Simulation summary

1. α-cristobalite SiO2(101) with 2.4 OSiMe3 and 2.4 OH per nm², C atom (in C4F6; bonded to 2 C and F) of reacted hexafluorobutadiene (turned into C5H3F6 (with CH3 from the slab, on Si)), coverage 0.61 per nm²: r2SCAN ΔSCF on r2SCAN+rVV10 geometries (remark: its lab check passed, but had no case like this; one of several forms of this termination; other products may be lower) C 1s core-electron binding energy (CEBE) from the adsorbate-free substrate's vacuum level on a scale anchored to one measured line 292.36 eV
2. gaseous bis(1-dimethylamino-2-methyl-2-propoxo)tin (Sn(dmamp)2), C atom (bonded to 3 H and N; one of 4 alike), isolated molecule: PBEsol ΔSCF on r2SCAN+rVV10 geometries EB(C 1s) (E_vac = 0, calibrated to one experimental line) 290.93 eV, C 1s chemical shift referenced to the carbon atom bonded to 4 H in the free CH₄ molecule 0.09 eV
3. clean m-ZrO₂(-111), C atom (bonded to 3 F and C; one of 2 alike) of intact adsorbed hexafluoroacetylacetone (enol), coverage 0.75 × 10¹⁴ cm⁻²: HSE06 ΔSCF on r2SCAN+rVV10 geometries (remark: its lab check passed, but had no case like this; at best metastable, as a reacted form is lower) C 1s core-electron binding energy (CEBE) from the adsorbate-free substrate's vacuum level on a scale anchored to one measured line 297.55 eV
4. pristine Ru(0001), C atom (in C4H11OSi; bonded to 2 H, O and C) of reacted SiMe3(OEt) (split into C4H11OSi (on Ru) and CH3 (on Ru)), coverage 0.99 × 10¹⁴ cm⁻²: r2SCAN ΔSCF on r2SCAN+rVV10 geometries (remark: its lab check passed, but had no case like this; other products may be lower) binding energy Eb of the carbon 1s level with respect to the Fermi energy after calibration to one experimental line 285.72 eV
5. gaseous N,N'-diisopropylformamidine (HiPr-fmd), C atom (bonded to H, N and 2 C; C-N 1.45 Å, C-C 1.52 to 1.53 Å), isolated molecule: PBEsol ΔSCF on r2SCAN+rVV10 geometries EB(C 1s) (E_vac = 0, calibrated to one experimental line) 291.00 eV, C 1s chemical shift referenced to the carbon atom bonded to 4 H in the free CH₄ molecule 0.16 eV
6. pristine Mo(110), C atom (in C4H4S; bonded to H and 2 C, and to Mo of the surface; C-C 1.43 to 1.44 Å, C-surface Mo 2.25 Å) of reacted thiophene (rearranged), coverage 0.89 × 10¹⁴ cm⁻²: r2SCAN ΔSCF on r2SCAN+rVV10 geometries (remark: its lab check passed, but had no case like this; other products may be lower) binding energy Eb of the carbon 1s level with respect to the Fermi energy after calibration to one experimental line 284.27 eV
7. Si0.5Ge0.5(100)-(2×1), with one H on each dimer atom, C atom (bonded to 2 N, and to Si of the surface) of intact adsorbed 1,3-dimethylimidazol-2-ylidene, coverage 0.82 per nm²: HSE06 ΔSCF on r2SCAN+rVV10 geometries (remark: one random arrangement of the alloy; at best metastable, as a reacted form is lower; a bond of the surface opens; less sure, as electrons probably drifted into a level that the hole pulls down) C 1s core-electron binding energy (CEBE) from the adsorbate-free substrate's vacuum level on a scale anchored to one measured line 291.97 eV
8. clean (001) face of TiSi₂ in the C54 structure, C atom (bonded to 3 H and C) of intact adsorbed EtCOOH, coverage 0.64 × 10¹⁴ cm⁻²: PBEsol ΔSCF on r2SCAN+rVV10 geometries (remark: its lab check passed, but had no case like this; the thin slab distorts; the surface is metastable, as it has a lower form; a bond of the surface opens) binding energy Eb of the carbon 1s level with respect to the Fermi energy after calibration to one experimental line 285.33 eV
9. amorphous InGaZnO₄ with 6.9 OH groups/nm², C atom (bonded to 2 H, C and S) of intact adsorbed EtSH, coverage 0.86 × 10¹⁴ cm⁻²: PBEsol ΔSCF on r2SCAN+rVV10 geometries (remark: its lab check passed, but had no case like this; one small patch, and a learned potential made the glass; the surface is metastable, as it has a lower form) C 1s core-electron binding energy (CEBE) from the adsorbate-free substrate's vacuum level on a scale anchored to one measured line 290.70 eV
10. pristine TiN (100) facet, C atom (in C3H9Si; bonded to 3 H and Si; one of 2 alike) of reacted SiMe3Cl (split into C3H9Si (on N and Ti) and Cl (on Ti)), coverage 0.86 × 10¹⁴ cm⁻²: PBEsol ΔSCF on r2SCAN+rVV10 geometries (remark: its lab check passed, but had no case like this; other products may be lower) binding energy Eb of the carbon 1s level with respect to the Fermi energy after calibration to one experimental line 285.06 eV
11. hydroxylated monoclinic HfO₂(001) surface (7.6 bridging OH/nm²), C atom (in C5H7O2; bonded to 3 H and C; one of 2 alike) of reacted acetylacetone (enol) (split into C5H7O2 (on Hf) and H (on O)), coverage 0.95 × 10¹⁴ cm⁻²: r2SCAN ΔSCF on r2SCAN+rVV10 geometries (remark: its lab check passed, but had no case like this; other products may be lower) C 1s core-electron binding energy (CEBE) from the adsorbate-free substrate's vacuum level on a scale anchored to one measured line 289.87 eV
12. pristine Rh(111), C atom (in C6H18HfN3; bonded to 3 H and N; C-N 1.45 Å) of the adsorbed product of the step Hf(NMe2)4 → Hf(NMe2)3* + NMe2*, coverage 1.01 × 10¹⁴ cm⁻²: RPBE ΔSCF on r2SCAN+rVV10 geometries (remark: its lab check passed, but had no case like this; the product may have lower forms; the hole is probably overscreened in this small cell) binding energy Eb of the carbon 1s level with respect to the Fermi energy after calibration to one experimental line 285.61 eV
13. pristine RuAl (110) facet, C atom (bonded to O and S, and to 2 Ru of the surface) of intact adsorbed COS, coverage 1.00 × 10¹⁴ cm⁻²: RPBE ΔSCF on r2SCAN+rVV10 geometries (remark: its lab check passed, but had no case like this; at best metastable, as a reacted form is lower) binding energy Eb of the carbon 1s level with respect to the Fermi energy after calibration to one experimental line 285.41 eV
14. amorphous Al₂O₃ with 7.2 OH groups/nm², C atom (bonded to 3 H and C) of intact adsorbed SiMe3(OEt), coverage 0.90 × 10¹⁴ cm⁻²: PBEsol ΔSCF on r2SCAN+rVV10 geometries (remark: its lab check passed, but had no case like this; one small patch, and a learned potential made the glass; the surface is metastable, as it has a lower form) C 1s core-electron binding energy (CEBE) from the adsorbate-free substrate's vacuum level on a scale anchored to one measured line 290.43 eV
15. clean Ge(100)-p(2×2) surface with asymmetric dimers, C atom (bonded to H and 2 O) of intact adsorbed HCOOH, coverage 0.78 × 10¹⁴ cm⁻²: HSE06 ΔSCF on r2SCAN+rVV10 geometries (remark: less sure, as electrons probably drifted into a level that the hole pulls down) C 1s core-electron binding energy (CEBE) from the adsorbate-free substrate's vacuum level on a scale anchored to one measured line 293.60 eV
16. bare Cu(111), C atom (bonded to 3 H and Si; one of 3 alike) of intact adsorbed SiMe3Cl, coverage 1.14 per nm²: PBEsol ΔSCF on r2SCAN+rVV10 geometries (remark: its lab check passed, but had no case like this; the hole is probably overscreened in this small cell) binding energy Eb of the carbon 1s level with respect to the Fermi energy after calibration to one experimental line 284.32 eV
17. pristine NiAl (110) facet, C atom (bonded to 3 H and N; one of 8 alike) of intact adsorbed Sn(NMe2)4, coverage 1.08 × 10¹⁴ cm⁻²: PBEsol ΔSCF on r2SCAN+rVV10 geometries (remark: its lab check passed, but had no case like this; partly dissociated, with a bond stretched by over 18%) binding energy Eb of the carbon 1s level with respect to the Fermi energy after calibration to one experimental line 285.15 eV
18. gaseous bis(acetylacetonato)tin (Sn(acac)2), C atom (bonded to 3 H and C; one of 4 alike), molecule in vacuo: RPBE ΔSCF on r2SCAN+rVV10 geometries EB(C 1s) (E_vac = 0, calibrated to one experimental line) 290.45 eV, C 1s chemical shift referenced to the carbon atom bonded to 4 H in the free CH₄ molecule -0.39 eV
19. pristine AlN (10-10) facet, C atom (bonded to 2 H and C, and to Al of the surface) of intact adsorbed C2H4, coverage 1.08 × 10¹⁴ cm⁻²: PBEsol ΔSCF on r2SCAN+rVV10 geometries (remark: its lab check passed, but had no case like this) C 1s core-electron binding energy (CEBE) from the adsorbate-free substrate's vacuum level on a scale anchored to one measured line 288.06 eV
20. pristine W(110), C atom (in C8H22MoN4; bonded to 2 H and N, and to W of the surface) of reacted Mo(NMe2)4 (split into C8H22MoN4 (on W) and 2 × H (on W)), coverage 0.88 × 10¹⁴ cm⁻²: PBEsol ΔSCF on r2SCAN+rVV10 geometries (remark: its lab check passed, but had no case like this; other products may be lower) binding energy Eb of the carbon 1s level with respect to the Fermi energy after calibration to one experimental line 283.90 eV
21. bare CoSi2(111), ending in a Si-Co-Si trilayer, C atom (in C2H3O; bonded to 3 H and C) of reacted acetic acid (split into C2H3O (on Co and Si) and OH (on Si)), coverage 0.91 per nm²: r2SCAN ΔSCF on r2SCAN+rVV10 geometries (remark: its lab check passed, but had no case like this; other products may be lower) binding energy Eb of the carbon 1s level with respect to the Fermi energy after calibration to one experimental line 284.35 eV
22. pristine Ir(111), C atom (bonded to H and 2 C, and to 2 Ir of the surface) of intact adsorbed RuCp2, coverage 0.98 × 10¹⁴ cm⁻²: PBEsol ΔSCF on r2SCAN+rVV10 geometries (remark: its lab check passed, but had no case like this; partly dissociated, with a bond stretched by over 18%; at best metastable, as a reacted form is lower) binding energy Eb of the carbon 1s level with respect to the Fermi energy after calibration to one experimental line 284.60 eV
23. gaseous pentamethylcyclopentadiene (C5Me5H), C atom (bonded to 3 C; C-C 1.35 to 1.51 Å; one of 2 alike), molecule in vacuo: HSE06 ΔSCF on r2SCAN+rVV10 geometries EB(C 1s) (E_vac = 0, calibrated to one experimental line) 289.31 eV, C 1s chemical shift referenced to the carbon atom bonded to 4 H in the free CH₄ molecule -1.53 eV